DFT results

| formula | space group | case | method | remark | energy of formation [eV] |
|---|---|---|---|---|---|
| Ru3Ir5 | Amm2 | neutral Ru vacancy (site 1 of 3), 32-atom cell, Ir-rich | MACE-MPA-0 (machine-learned potential) | - | 1.82 |
| ordered WS0.25Se1.75 | #6 | neutral Se vacancy (site 3 of 7), vs. pure elements, 24 atoms/cell | PET-OMat-S (machine-learned potential) | doubtful: it includes the strain energy of another functional's geometry | 2.86 |
| ordered Mg0.2Zn0.8O | #166 | neutral Zn vacancy (site 1 of 2), vs. pure elements, 40 atoms/cell | MACE-MPA-0 (machine-learned potential) | - | 2.91 |
| SnGe2SeTe2 | #156 | neutral Ge vacancy (next to 3 Se and 3 Te), vs. pure elements, 24 atoms/cell | DFT-LDA | - | 0.49 |
| ThNi2 | Fd-3m | neutral Th vacancy, 24-atom cell, Th-rich | r²SCAN+rVV10 | - | -1.21 |
| cubic calcium titanium trioxide | #221 | neutral Ti on the Ca site, vs. pure elements, 40 atoms/cell | GGA-PBEsol | - | 4.62 |
| NbWS4 | #187 | neutral W on the Nb site, vs. pure elements, 24 atoms/cell | DFT-LDA | doubtful: it includes the strain energy of another functional's geometry | 0.67 |
| ordered Si0.5Sn0.5 | #40 | neutral Sn vacancy (next to 2 Si and 2 Sn), Sn-rich limit, 48-atom supercell | GGA-PBE | doubtful: it includes the strain energy of another functional's geometry | 0.34 |
| InGa2P3 | #156 | neutral interstitial H atom, vs. pure elements, 24 atoms/cell | SevenNet-0 (machine-learned potential) | - | 0.71 |
| ordered In0.5Al0.5N | #166 | neutral interstitial Li atom, biaxially strained by -0.5% in the (0001) plane (ordered-cell indices), supercell of 28 atoms, chemical potentials of the pure elements | r²SCAN | doubtful: it includes the strain energy of another functional's geometry | 3.85 |
| In4AsP3 | P-43m | neutral In-on-As antisite, 32-atom cell, from the pure elements | r²SCAN | - | 2.92 |
| HfTa3WC5 | #8 | neutral C vacancy (site 1 of 5), vs. pure elements, 30 atoms/cell | SevenNet-0 (machine-learned potential) | - | 1.07 |
| AlB2-type titanium diboride | - | neutral interstitial O atom, Ti-rich limit, 24-atom supercell | DFT-LDA | doubtful: it includes the strain energy of another functional's geometry | 1.30 |
| CdI2-type anhydrous magnesium chloride | - | neutral Cl vacancy, +1% biaxial (0001) strain, 27-atom supercell, Mg-rich conditions | GGA-PBEsol | doubtful: it includes the strain energy of another functional's geometry | 1.69 |
| Ta2V3Mn | #166 | neutral Mn on the Ta site, vs. pure elements, 24 atoms/cell | GGA-PBEsol | - | 1.64 |
| Hf2ZrSeS5 | - | neutral S vacancy (site 1 of 3) in a sheet, vs. pure elements, 36 atoms/cell | PET-OMAD-S (machine-learned potential) | - | 2.79 |
| Hf3Zr2N5 | C2/m | neutral N vacancy (site 3 of 3), 30-atom cell, from the pure elements | MACE-MPA-0 (machine-learned potential) | - | 3.36 |
| ordered Mg0.75Cd0.25Cu2 | #115 | neutral Mg vacancy (next to 12 Cu and 4 Mg), vs. pure elements, 24 atoms/cell | r²SCAN | - | 1.67 |
| TaNbN | #129 | neutral N self-interstitial, vs. pure elements, 24 atoms/cell | SevenNet-l3i5 (machine-learned potential) | doubtful: it relaxed to a cell whose proportions differ from the given one's by over 8% | -2.12 |
| In3Ga3As5Sb | P3m1 | neutral Ga vacancy (site 1 of 3), 36-atom cell, from the pure elements | PET-OMat-S (machine-learned potential) | - | 2.81 |
| GeSb2Se4 | #160 | neutral Sb vacancy (site 2 of 2), vs. pure elements, 28 atoms/cell | optB88-vdW | doubtful: it includes the strain energy of another functional's geometry | 0.83 |
| ordered In0.5Ga0.5N | #115 | neutral N on the Ga site, vs. pure elements, 32 atoms/cell | DFT-LDA | doubtful: it includes the strain energy of another functional's geometry | 6.42 |
| RuIr | #187 | neutral Ir on the Ru site, Ru-rich limit, 36-atom supercell | DFT-LDA | - | 0.14 |
| CoNiSi4 | Pmmn | neutral N interstitial, 24-atom cell, from the pure elements | GGA-PBEsol | - | 1.65 |
| phenacite-type trigermanium tetranitride | - | neutral N vacancy (site 2 of 2), Ge-rich limit, 28-atom supercell | DFT-LDA | doubtful: it includes the strain energy of another functional's geometry | 2.68 |
| ordered MgS0.5Se0.25Te0.25 | #156 | neutral Te on the Se site, vs. pure elements, 32 atoms/cell | GGA-PBE | - | 1.01 |
| 2H-CuGaO2 | P63/mmc | neutral Cu vacancy, under -1% of biaxial strain in the (0001) plane, 32-atom cell, from the pure elements | GGA-PBEsol | doubtful: it includes the strain energy of another functional's geometry | 1.22 |
| α-gallium mononitride | - | neutral Ga vacancy, N-rich limit, 36-atom supercell | vdW-DF-cx | doubtful: it includes the strain energy of another functional's geometry | 6.05 |
| Zr2N2O | #11 | neutral O vacancy, vs. pure elements, 40 atoms/cell | SevenNet-l3i5+D3(BJ) (machine-learned potential) | - | 3.96 |
| ordered InGa0.5Al0.5O3 | #8 | neutral Al on the In site (6-fold site), vs. pure elements, 30 atoms/cell | DFT-LDA | doubtful: it includes the strain energy of another functional's geometry | -3.09 |
| ordered Hf0.5Ti0.5O2 | #18 | neutral Hf vacancy, vs. pure elements, 24 atoms/cell | GGA-PBEsol | - | 16.96 |
| ordered LiCl0.5Br0.5 | #156 | neutral Li self-interstitial, vs. pure elements, 36 atoms/cell | GGA-PBE | doubtful: it includes the strain energy of another functional's geometry | 2.02 |